## Ca2Rh3Ir2B4 (No. 69)
r2SCAN meta-GGA results
volume per atom: 13.7 Å^3/atom

## TlBiMnF6 (P-31c)
r²SCAN+U results
electron effective mass for density of states calculations: 5.0 m_0
effective density of states at the conduction band edge at room temperature: 2.8e+20 per cm³
gap to the next-higher conduction band in the same spin channel: 0.00 eV
spin splitting between the conduction band edges: 0.04 eV
mh: 5.5 m_0
hole density-of-states effective mass: 4.2 m_0

## ScRhPtAu (No. 47)
r2SCAN meta-GGA results
real permittivity ε′ at 633 nm: 19
imaginary permittivity ε″ at 633 nm: 32

## PaOBrCl (No. 160)
r²SCAN+rVV10 results
dNN(Pa–O): 2.21 Å
dNN(O–Cl): 2.96 Å
dNN(Pa–Br): 3.08 Å

## TlUOsO6 (No. 74)
r2SCAN meta-GGA results
MFA critical temperature Tc: 689 K
Curie–Weiss temperature: -540 K
total magnon bandwidth W_mag: 174 meV
largest spin-wave velocity: 98 km s⁻¹

## Na2In2S3 (No. 12)
r2SCAN meta-GGA results
electron effective mass for density of states calculations: 0.29 m_0
effective density of states at the conduction band edge at room temperature: 4e+18 per cm³
energy distance from the lowest conduction band to the next: 1.27 eV
mh: 0.78 m_0
hole density-of-states effective mass: 1.6 m_0
effective density of states at the valence band edge at room temperature: 4.9e+19 per cm³

## C4H5NO2S2 (No. 19)
r²SCAN+rVV10 shifted to the HSE06 gap results
refractive index in the long-wavelength limit: 1.87
electronic part of the relative permittivity (εel): 3.49
index of refraction n for 589 nm light: 1.92
zero-frequency electronic birefringence Δn(0): 0.070
refractive-index anisotropy at 589 nm: 0.080
Abbe number: 22

## Ba6As2PTe (No. 14)
r²SCAN+rVV10 results
average Ba Bader charge: 1.22 e
average As Bader charge: -1.94 e
average P Bader charge: -1.93 e
average Te Bader charge: -1.50 e

## CaLa3Ir2 (No. 72)
r2SCAN meta-GGA results
reflectance trough wavelength: 530 nm
dip reflectivity R_dip: 35 %

## Hf2RhGe2 (No. 12)
r2SCAN meta-GGA results
ħω_p (intraband, unscreened): 3.09 eV
smallest eigenvalue of the unscreened plasma frequency tensor: 2.66 eV
lowest-energy plasmon: 19.16 eV
αs (opaque sample): 48 %
T_lum (film thickness 10 nm): 22 %
hyperbolic bandwidth: 0.00 eV

## BaMnFeF7 (P21/c)
r²SCAN+U results
average Ba Bader charge: 1.77 e
average Mn Bader charge: 1.68 e
average Fe Bader charge: 2.11 e
average F Bader charge: -0.79 e

## RbNa2LiF4 (No. 63)
r2SCAN meta-GGA results
mean Bader atomic volume of rubidium: 23.3 Å3
mean Bader atomic volume of sodium: 8.1 Å3
mean Bader atomic volume of lithium: 2.9 Å3
mean Bader atomic volume of fluorine: 16.9 Å3

## Sc3HfZr4 (No. 31)
r2SCAN meta-GGA results
shear modulus μ: 43.1 GPa
modulus of elasticity in tension: 110 GPa
Poisson's coefficient ν: 0.27
density: 5.96 g cm⁻³
hydrostatic bulk modulus: 80.2 GPa
A^U: 0.03

## C12H16CuN2O8 (No. 2)
r²SCAN+rVV10 shifted to the HSE06 gap results
principal refractive index at 589 nm (5° from b): 1.49
index of refraction at 589 nm along a principal axis tilted 31° from a: 1.76
refractive index (589 nm, 42° from c): 1.80

## Y2Te3 (No. 12)
r²SCAN+rVV10 results
E_hull: 0.0 meV per atom
E_coh: 4.92 eV/atom
density: 5.39 g cm⁻³
SOC-corrected formation energy: -1.675 eV/atom

## Ru2AlSi (No. 123)
r2SCAN meta-GGA results
ΔEf: -0.76 eV/atom